Computed values

r2SCAN+rVV10 gives the (1 0 0) surface plane of Ag2AlBO4 (I-4, no. 82) (12.0 Å film) a calculated smallest direct gap of 1.533 eV. HSE06 predicts that a 2D sheet of Pb4O2SBr2 (C2/m, no. 12) (1 layer) has a calculated smallest direct gap of 2.785 eV and a hole mass (harmonic mean over directions) of 0.561 m_e. mTASK gives the (1 1 0) surface plane of Sr2SnS3 (C2/c, no. 15) (10.8 Å film) (remark: doubtful) a calculated smallest direct gap of 3.784 eV. HSE06 predicts that the (1 0 0) surface plane of Mg2CuInS4 (I-42m, no. 121) (8.4 Å film) has a calculated smallest direct gap of 2.448 eV.